DFT results

Fe3Co3NiPd2 (P31m) by MACE-MPA-0 (machine-learned potential) -> mean atomic volume 12.5 Å3/atom
CdSnPAs (R3m) by DFT-PBE -> DOS near E_F (about ±0.2 eV) 0.231 states/eV per atom, average electron speed at the Fermi level 3.628 10⁵ m/s
AlAs, (110) slab, 8.1 Å thick layer by PET-MAD-S 1.6 (machine-learned potential) -> γ_surf 0.84 J/m^2
white tin (Sn), (100) slab, 17.3 Å thick layer by DFT-PBEsol (remark: doubtful: it includes the strain energy of another functional's geometry) -> γ_surf 0.51 J/m^2; vs measured: Sn (I41/amd): mean surface energy 0.68 J/m² (polycrystal)
Al3NAs2 (I-4m2) by DFT-PBE -> lattice parameter a 3.760 Å, unit-cell parameter c 15.42 Å
ScAlCl6 (R-3), Ti-for-Al substitution (Ti_Al), site fraction 1/4 by DFT-PBE -> net spin magnetisation per cell 1 μ_B, largest local spin magnetic moment μ_spin 0.759 μ_B
Ga3AlAs2P2 (Cm), (010) slab, 9.8 Å thick layer by DFT-PBE -> E_vac − E_CBM 4.30 eV
MnFeNi2 (P4/mmm), (110) slab, 5.6 Å thick layer by DFT-PBEsol -> DOS near E_F (about ±0.2 eV) 0.843 states/eV per atom, spin polarization ratio near the Fermi energy -52.45 %, largest local spin magnetic moment μ_spin 4.003 μ_B
Hf2N2O (I4/mmm), neutral interstitial N (N_i), 25-atom simulation cell by DFT-r2SCAN -> net spin magnetisation per cell 1 μ_B
ZrTi2N3 (C2/c) by DFT-PBEsol -> DOS near E_F (about ±0.4 eV) 0.411 states/eV per atom
In3PAs2 (P3m1), neutral P vacancy, 24-atom cell by DFT-PBE -> mean outward relaxation of the nearest neighbours around the defect -0.160 Å, maximum change in position of a host atom 0.635 Å
BiSbTe3 (R3m), nanosheet, 1-layer slab by PBE+D3(BJ) -> ΔE_f -0.08 eV/atom
6R-TaS2 (R3m), nanosheet, 1-layer slab by rev-vdW-DF2 -> DOS near E_F (about ±0.2 eV) 0.754 states/eV per atom
Hf6CN5 (C2/m), (100) surface, 20.3 Å film by DFT-PBEsol -> E_vac − E_F 2.34 eV
β-GaSe, nanosheet, 1-layer slab by r²SCAN+D3(BJ) -> hole effective mass m_h* harmonically averaged over directions 3.041 m_e
CdPtF6 (R-3), In-for-Cd substitution (In_Cd), site fraction 1/4 by DFT-PBEsol (remark: doubtful) -> net spin magnetisation per cell 0.411 μ_B, largest local spin magnetic moment μ_spin 0.062 μ_B
PtBi2 (I4/mmm) by DFT-PBEsol (remark: without LO-TO splitting) -> highest phonon wavenumber at q = 0 (without LO–TO splitting) 97 1/cm
rutile TiO2, vanadium-for-Ti substitution, site fraction 1/8 by AM05 -> net spin magnetisation per cell 1 μ_B, largest local spin magnetic moment μ_spin 0.755 μ_B
MgSnGe2O4 (Amm2) by rVV10 (remark: doubtful: the cell and its end members may not have kept one structure) -> alloy formation enthalpy from the Amm2 parent compounds MgSn3O4 and MgGe3O4 19.35 meV/atom
InGaAsBi (R3m), (11-20) surface, 8.9 Å film by DFT-PBE -> theoretical smallest direct gap 0.512 eV
Al2NP (R3m), (11-20) slab, 3.4 Å thick layer by DFT-HSE06 -> theoretical band gap 3.57 eV
ordered Ge0.25Si0.75C (P3m1), neutral Ge monovacancy (V_Ge), vs. pure elements, 32 atoms/cell by MACE-MPA-0 (machine-learned potential) -> ΔE_f 4.88 eV
InAlPAs (R3m), neutral interstitial As (As_i), 32-atom simulation cell by DFT-r2SCAN (remark: doubtful) -> net spin magnetisation per cell 0.111 μ_B, largest local spin magnetic moment μ_spin 0.024 μ_B
AlN, Si-for-Al substitution (Si_Al) in a sheet, site fraction 1/16 by WC -> theoretical energy gap between occupied and unoccupied states 0.000 eV
InGaSSe (R3m), sheet, 1 layer by DFT (LDA) (remark: doubtful) -> IP 6.48 eV
BiSbSeTe2 (Cm), (010) slab, 8.5 Å thick layer by PET-OMat-S (machine-learned potential) -> γ_surf 0.22 J/m^2
Ag11CuSn4 (Pmm2) by DFT-PBE -> DOS near E_F (about ±0.4 eV) 0.256 states/eV per atom
In3Ga3Al2As8 (Pm) by DFT-PBE (remark: doubtful: it includes the strain energy of another functional's geometry) -> alloy formation enthalpy from the Pm parent compounds Ga3AlAs4 and In3AlAs4 7.030 meV/atom
α-LiSiNO, Cd-for-Li substitution (Cd_Li), site fraction 1/8 by mBJ (remark: doubtful) -> net spin magnetisation per cell 1 μ_B
Al3B5N8 (Cm), Ge-for-Al substitution (Ge_Al) (site 1 of 3), site fraction 1/6 by DFT-PBE (remark: doubtful: it includes the strain energy of another functional's geometry) -> energy of substitution 4.55 eV
Co3RhAg2Cu2 (P1) by DFT (LDA) -> net magnetic moment μ 0.66 μ_B/atom
HfZrS4 (C2/m), sheet, 1 layer by DFT (LDA) -> theoretical smallest direct gap 0.906 eV